DFT results

compound  symmetry  case  functional  remark  ⁶⁹Ga quadrupole coupling constant [MHz]  Voronoi spin population of the atom [electrons]
wurtzite GaN  P6_3mc  zinc atom occupying a gallium lattice site neighboring a nitrogen vacancy, charge +1, spin 1/2, about Cs symmetry, nucleus: Ga with 3 N at 1.90 Å, with the most spin, mean of 2 alike  DD-PBE0 on HSE06 geometries  this charge is never the stable one  76.5  0.185